When H₂* dissociation to 2 H* on Ir(111) pre-covered with 7.8 Cl atoms/nm² (slab cell with a surface area of 1.03 nm²) is calculated with harmonic transition-state theory on RPBE//rev-vdW-DF2 (remark: the search may have missed a lower arrangement of the layer; no saddle was found on the path), the log₁₀ of the forward rate constant k_f (s⁻¹) at 200 °C is 11.4, the log₁₀ of the forward rate constant k_f (s⁻¹) at 300 °C is 11.8, the log₁₀ of the forward rate constant k_f (s⁻¹) at 400 °C is 12.0, the log10 of the reverse rate coefficient in s⁻¹ per surface site at 300 °C, for unit coverages of the reacting species is 10.9 and the log10 of the reactive sticking coefficient at 300 °C, neglecting site blocking by the layer is -4.5.

We ran r²SCAN+rVV10 with HSE06 band edges on C on Hf's site in 1T-HfS2 [P-3m1] (remark: a charge may not be stable; a further charge may be stable) and found that its maximum stable charge state, q_max is 2 e.

When an In atom (bonded to 4 O at 2.06 to 2.14 Å) in amorphous In₂O₃ (a-In₂O₃) (defect-free, melt-quenched sample 6) is calculated with r²SCAN (remark: such values missed their lab check, which had only other elements; a learned potential made the glass), the ¹¹⁵In nuclear quadrupole coupling constant (C_Q) is 237 MHz and the asymmetry parameter of the nuclear quadrupole interaction is 0.34.

We ran harmonic transition-state theory on r²SCAN+rVV10//rev-vdW-DF2 on the dissociation of adsorbed H₂O into adsorbed OH and H on O-covered, Si-terminated tetragonal WSi₂(112) (14.5 O nm⁻²) (slab cell with a surface area of 1.24 nm²) (remark: the same calculation in rev-vdW-DF2 missed its lab check on clean surfaces' barriers; the surface itself rearranges; the layer rearranges into a higher form than its reference, and a lower one may exist; the layer has a lower arrangement that the search missed; may include a further rebuilding of the surface; only an estimate, as no saddle converged) and found that its log₁₀ of the forward rate constant k_f (s⁻¹) at 200 °C is 2.0, its log₁₀ of the forward rate constant k_f (s⁻¹) at 300 °C is 4.0 and its log₁₀ of the forward rate constant k_f (s⁻¹) at 400 °C is 5.4.

When an In atom (bonded to 6 O; 2.57 Å from the defect) at interstitial H (charge -1; as a hydroxyl; nearest metals Zn at 2.2 Å, In at 2.3 Å, In at 2.6 Å, In at 2.8 Å and In at 3.4 Å) in amorphous indium zinc oxide with an atomic In:Zn ratio of 5:1 is calculated with LAK on r²SCAN geometries (remark: such values missed their lab check, which had only other elements; a learned potential made the glass; it may ionize in a larger cell; metals trap two of the electrons, and in HSE06 such forms are almost never as stable as charge +1), the ¹¹⁵In nuclear quadrupole coupling constant (C_Q) is 233 MHz.

When an O-vacancy–2H complex near the interface of an Al₂O₃ overlayer on GaN(0001) (Ga-face (0001) GaN/a-Al₂O₃ interface 1, 4.8 Å into the Al₂O₃) is calculated with HSE06 (remark: one site in one model; not checked against measurements), the binding energy (positive if bound) relative to 2 separate atoms of interstitial H 5.1 Å into the amorphous Al2O3 (Fermi level at the CBM of GaN) is 0.63 eV.

We ran rev-vdW-DF2//r²SCAN+rVV10 on the etch step (*N)2(*NH)Si(NH2) + HBr(g) → (*N)2(*NH)SiBr + NH3(g) (HBr replacing NH2) on β-phase Si₃N₄(0001) with mixed surface termination, 6.0 NH₂ plus 6.0 NH per nm² (1.50 nm² slab cell) (remark: r2SCAN+rVV10 missed its lab check on barriers; a higher saddle may lie on the way; the saddle covers only a later part of the step) and found that its barrier height measured from the adsorbed state is 1.78 eV.

When Sb/Al(100) (single adatom) is calculated with RPBE (remark: not checked against measurements), the adsorption energy relative to the free atom (negative = bound) is -3.216 eV.